Computed values

Crystal, System, Functional, Remark, Result
amorphous Si3N4 with 4.3 NH2 and 4.3 NH per nm², "etch step (*N)SiF3 + HF(g) + HF(g) → *NH + HF(g) + SiF4(g) (HF breaking the last Si-N back bond, with a second HF as the proton's relay; once the site has reacted with 2 HF), at a site where one Si atom starts bonded to F at 1.58, F at 1.58, F at 1.58, N at 1.67 Å, 1.16 nm² cell", transition-state theory on ωB97M-V//r2SCAN+rVV10, "r2SCAN+rVV10 missed its lab check on barriers; a higher saddle may lie on the way; its edge-sharing tetrahedra may be unusually reactive; one patch of a glass that a learned potential made; one site of one small amorphous model; the products lie above the transition state; the surface is metastable, as it has a lower form", "common logarithm of the elementary-step rate constant in s⁻¹ at 25 °C, referenced to the adsorbed state -11.5; common logarithm of the elementary-step rate constant in s⁻¹ at 250 °C, referenced to the adsorbed state -1.5; common logarithm of the elementary-step rate constant in s⁻¹ at 600 °C, referenced to the adsorbed state 3.8"
α-quartz SiO2(10-10) with 7.6 × 10¹⁴ vicinal silanols cm⁻², "etch step (*O)2SiF2 + HF(g) + HF(g) → (*O)SiF3 + *OH + HF(g) (HF breaking the Si-O back bond, with a second HF as the proton's relay; once the site has reacted with 1 HF), 1.31 nm² cell", transition-state theory on rev-vdW-DF2//r2SCAN+rVV10, r2SCAN+rVV10 missed its lab check on barriers; a higher saddle may lie on the way, decadic logarithm of the barrier-crossing rate constant in s⁻¹ from the adsorbed state at 25 °C -17.5; decadic logarithm of the barrier-crossing rate constant in s⁻¹ from the adsorbed state at 250 °C -5.4; decadic logarithm of the barrier-crossing rate constant in s⁻¹ from the adsorbed state at 600 °C 1.0
H-covered Si(111), "reaction Ga(CH3)3(g) + H* → Ga(CH3)2* + CH4(g) (exchange with a surface group; the two bonds swap partners) at a surface Si atom, 1.15 nm² cell", transition-state theory on HSE06-D3(BJ)//r2SCAN+rVV10, not checked against measurements, "log k (base 10, s⁻¹) referenced to the adsorbed state, T = 800 °C 6.2; log k (base 10, s⁻¹) referenced to the adsorbed state, T = 1000 °C 7.0"
"Si0.5Ge0.5(100)-(2×1) surface, each dimer atom capped by one Cl", "etch step (*Si)GeCl3 + Cl(g) → *Si• + GeCl4(g) (Cl• breaking the last Ge-Si back bond, from the Ge side; once the site has reacted with 2 Cl2), at a site where one Ge atom starts bonded to Cl at 2.17, Cl at 2.17, Cl at 2.17, Si at 2.52 Å, 1.22 nm² cell", transition-state theory on HSE06-D3(BJ)//r2SCAN+rVV10 with a ωB97M-V cluster correction, r2SCAN+rVV10 missed its lab check on barriers; includes the strain of a crowded layer; one random arrangement of the alloy; semilocal DFT tends to lower or remove radicals' barriers, "common logarithm of the elementary-step rate constant in s⁻¹ at 25 °C, referenced to the adsorbed state 3.1; common logarithm of the elementary-step rate constant in s⁻¹ at 250 °C, referenced to the adsorbed state 7.0"